Simulation summary

Task: estimate the binary-encounter-Bethe (BEB) theory on Hartree-Fock orbitals with an ωB97M-V threshold result for gaseous TiCl(OMe)3 (name: chlorotrimethoxotitanium) (remark: not checked against measurements; Hartree-Fock's electronic state may differ from DFT's).
Answer: peak total electron-impact ionization cross section 18.7 Å² and electron energy at the peak of the ionization cross section 84 eV

Q: What does HSE give for nitrogen incorporated in place of oxygen in an amorphous In-Zn-O network (In-to-Zn ratio of 1 to 5) (averaged over 3 sites where the replaced O was coordinated by 2 In and 2 Zn) (remark: a learned potential made the glass; not checked against measurements, and a related check on crystals missed; a single hole may be bound too weakly)?
A: The effective correlation energy U is -0.19 eV.